First-principles data

With ωB97X, we obtain for NaSrRhF6 (P312) a calculated widest gap near the Fermi level of 10.32 eV and a calculated gap between filled and empty levels of 10.32 eV.
Calculations on Lu on the Sr site (Lu_Sr) in cubic perovskite SrSiO3 (1 of 8 replaced) with PBEsol yield a lattice constant a of 3.669 Å, a mean distance from the doped site to its 12 nearest neighbours of 2.523 Å and a change in volume per atom of 1.447 %.
With PBEsol, we obtain for Hf2Ni2GaBi (I-42d) a volume of 17.9 Å³/atom.
With HSE06, we obtain for tetragonal ZrAu2Al2 (P4/nmm) a density of states within about 0.2 eV of the Fermi level of 0.335 states/eV per atom.
With PBEsol, we obtain for the (110) surface plane of tetragonal Co2NiGa3 (P4/mmm) (7.9 Å thick film) a magnetic moment of 0.13 μB/atom.
Calculations on a neutral S vacancy defect (Vac_S) in monoclinic Ga2SSe2 (Cm) (30-site supercell, all Δμ = 0 relative to the elemental phases) with r2SCAN yield a formation energy of 3.24 eV.
With PET-OMat-S (machine-learned potential), we obtain for hexagonal Ta3Se4 (P6_3/m) a formation energy of -0.73 eV/atom.
With r2SCAN, we obtain for the (100) surface plane of tetragonal SrMnNiAs2 (I-4m2) (6.0 Å thick film) a magnetic moment of 0.55 μB/atom.
Calculations on monoclinic In7GaSe5S3 (Pm) with rVV10 yield a volume of 28.8 Å³/atom.
With r2SCAN, we obtain for the (11-20) surface plane of hexagonal Ti2PtCuAl2 (P-6m2) (8.7 Å thick film) a surface energy of 1.90 J/m2.
Calculations on a neutral Si vacancy defect (Vac_Si) (site 1 of 14) in triclinic ordered Ge0.125Si0.875 (P1) (32-atom host supercell, Si-rich regime) with LDA (remark: doubtful: it includes the strain energy of another functional's geometry) yield a formation energy of 3.48 eV.
Calculations on orthorhombic Au6MgCu7 (Amm2) with r2SCAN yield a volume of 14.5 Å³/atom.
With HSE06, we obtain for the (010) surface plane of monoclinic Sr2ScBiO6 (P2_1/c) (8.7 Å thick film) a mean distance to the nearest neighbour of 2.096 Å, a distance between the film's outermost nuclei of 7.880 Å and a shortest distance between two atoms of 1.873 Å.
Calculations on AlIn8As9 (R3m) (far pair) with PBEsol yield an interaction energy of the pair (negative for attraction) of -0.046 eV.
Calculations on the (100) surface of Sc4SbTe3 (I4/mmm) (14.5 Å film) with HSE06 yield a calculated band gap of 0.00 eV.
With LDA, we obtain for Co on the Cu site (Co_Cu) (site 2 of 2) in hexagonal Y2Cu2Te (P-6m2) (1 of 12 replaced) a density of states within about 0.4 eV of the Fermi level of 0.642 states/eV per atom.
With LDA, we obtain for the (110) surface plane of tetragonal YZrZn2 (P4/mmm) (9.6 Å thick film) a work function of 3.72 eV.
With PBEsol, we obtain for La on the Hf site (La_Hf) in scheelite-type HfGeO4 (1 of 4 replaced) a net spin moment of the cell of 1 μB and a largest spin moment on one atom of 0.119 μB.
Calculations on the (100) surface of SnTe5 (P2/m) (21.9 Å film) with optB86b-vdW yield a density of states within about 0.2 eV of the Fermi level of 0.669 states/eV per atom.
With r2SCAN, we obtain for fluorite-type PtSn2 (Fm-3m) a lattice constant a of 6.492 Å, a density of 10.50 g/cm³, a mean distance to the nearest neighbour of 2.811 Å and a mean distance from Pt to its 8 nearest neighbours of 2.811 Å. Measurements on it find a = 6.425 Å (fluorite type).
With r2SCAN, we obtain for the (10-10) surface of MnSn (P6/mmm) (12.3 Å film) a mean distance to the nearest neighbour of 2.694 Å, a distance between the film's outermost nuclei of 11.31 Å and a shortest distance between two atoms of 2.600 Å.
Calculations on the (110) surface plane of tetragonal HfTaMn2 (P4/mmm) (8.7 Å thick film) with BEEF-vdW yield a density of states within about 0.2 eV of the Fermi level of 0.940 states/eV per atom, a spin polarisation near the Fermi level of -42.71 % and a largest spin moment on one atom of 1.891 μB.
With r2SCAN, we obtain for a neutral Mo vacancy defect (Vac_Mo) in cubic ZrNbMoIr (F-43m) (cell size N_atoms = 32) a density of states within about 0.4 eV of the Fermi level of 0.436 states/eV per atom.
With r2SCAN, we obtain for orthorhombic Ag2SbTe2Se (Cmc2_1) a bulk modulus of 23 GPa.
With BLYP, we obtain for Cu substituting for Ag (site 2 of 2) in MgAg2SnTe4 (I-4) (1 in 8) (remark: doubtful: it includes the strain energy of another functional's geometry) a substitution energy of 0.24 eV.
With LDA, we obtain for a (100) film of Sr2RhCuO6 (about 10 Å thick, with S for the outermost O) a magnetic moment of 0.10 μB/atom.
Calculations on a neutral Pd vacancy defect (Vac_Pd) in tetragonal Mg2Pd (I4_1/amd) (cell size N_atoms = 48) with r2SCAN+SOC yield a density of states within about 0.4 eV of the Fermi level of 0.379 states/eV per atom.
Calculations on Li on the Ag site (Li_Ag) (next to 12 Ag) in monoclinic ZrAg5 (C2/m) (1 of 30 replaced) with HSE06 yield a substitution energy of -0.63 eV.
With HSE06, we obtain for monoclinic Ti6C3SO (C2) a formation energy of -1.36 eV/atom.
Calculations on rhombohedral Al5PAsSb3 (R3m) with r2SCAN yield a calculated band gap of 0.79 eV.
Calculations on Zr on the Mg site (Zr_Mg) in akimotoite (MgSiO3) (R-3) (1 of 8 replaced) with PBEsol yield a substitution energy of 4.27 eV.
Calculations on a neutral Zr vacancy defect (Vac_Zr) in trigonal HfZrSe2Te2 (P-3m1) (48-site supercell, all Δμ = 0 relative to the elemental phases) with r2SCAN+D3(BJ) (remark: doubtful: the cell, or its vacuum, may be too small for this result) yield a formation energy of 5.43 eV.